First-principles data

Crystal	Space group	System	Functional	Remark	Result
KLiCdO2 (potassium lithium cadmium oxide)	P3m1	-	r²SCAN	-	reciprocal of the direction-averaged inverse hole effective mass 1.079 m_e
Li2Ba2BiAs	P-6m2	-	r²SCAN	-	formation enthalpy -1.10 eV atom⁻¹
Sr2LiSi (strontium lithium silicide)	Amm2	-	vdW-DF3-opt1	doubtful: it includes the strain energy of another functional's geometry	formation enthalpy -0.23 eV atom⁻¹
Sr2GeO4	P21/m	at 2 GPa	HSE06	-	calculated E_g^dir 5.530 eV
Nb2PtAu	I4/mmm	-	r²SCAN	-	volume per atom 16.7 Å³ per atom
HfIrAg2	P4/mmm	-	rev-vdW-DF2	-	formation enthalpy -0.20 eV atom⁻¹
Rb2SiH6	Fm-3m	-	PBEsol	-	K_0 19 GPa
SrRu2O6 (strontium ruthenium oxide)	P-31m	-1.5% biaxial strain in the (0001) plane	r²SCAN	-	volume per atom 13.5 Å³ per atom
CuInSiS4	I-4	-	LDA	-	electron effective mass 0.26 m_e
zinc-blende HgSe	-	-2% biaxial strain in the (110) plane	BEEF-vdW	-	ΔE vs. the undeformed cell 4.564 meV/atom; ⟨σ_∥⟩ (tension positive) -1.147 GPa
CaFeO4 (calcium iron oxide)	I4_1/a	-	HSE06	-	magnetic moment per atom 0.00 Bohr magnetons per atom
Ni4GeSi	P4/mmm	-	rev-vdW-DF2	-	formation enthalpy -0.29 eV atom⁻¹
Sc4MoAl3 intermetallic	I4/mmm	-	PET-OMat-S (machine-learned potential)	-	volume per atom 19.2 Å³ per atom
HgHfCl6 (mercury hafnium chloride)	R-3	+4.5% uniaxial strain along [0001]	r2SCAN+D3(BJ)-ATM	without LO-TO splitting	ω_max(Γ) 338 cm^-1
TaIr2 intermetallic	Cmcm	-	r²SCAN	-	ρ(300 K) 39.7 μΩ·cm
AuC4N3	Ima2	-	r2SCAN+D3(BJ)	doubtful: it relaxed to a cell whose proportions differ from the given one's by over 8%	electron effective mass 2.43 m_e
BaRuP (barium ruthenium phosphide)	P4/nmm	-	MACE-MPA-0 (machine-learned potential)	-	isotropic shear modulus μ (Hill approximation) 16.99 GPa; Hill-averaged Young's modulus 43.84 GPa; elastic constant C11 117.3 GPa; elastic constant C12 40.94 GPa; elastic constant C13 9.41 GPa; elastic constant C33 32.57 GPa
Cd2Zn3Se5 (cadmium zinc selenide)	I-4m2	-	PBEsol	doubtful	one-third of the trace of the high-frequency dielectric tensor 7.751; long-wavelength index of refraction (isotropic average) 2.784
ScTi2N3 (scandium titanium nitride)	P-3m1	-	HSE06	-	volume per atom 9.9 Å³ per atom
WMnIrRh intermetallic	I-4m2	-	PBEsol	not the ground state	magnetic moment per atom 0.38 Bohr magnetons per atom
GaAlB2P4	Cm	-	PET-MAD-S 1.6 (machine-learned potential)	-	θ_D from the mean sound velocity 668.8 K
Ir2Si3Ge	Pm	-	PET-OMat-S (machine-learned potential)	-	S-wave velocity of the polycrystalline material 2.723 km/s; θ_D from the mean sound velocity 358.8 K
BeZn4S4Se	Imm2	-	optPBE-vdW	-	reciprocal of the direction-averaged inverse hole effective mass 0.433 m_e
Hg3ZnSeTe3	Pmm2	+1.6% biaxial strain in the (001) plane	r²SCAN	without LO-TO splitting	ω_max(Γ) 174 cm^-1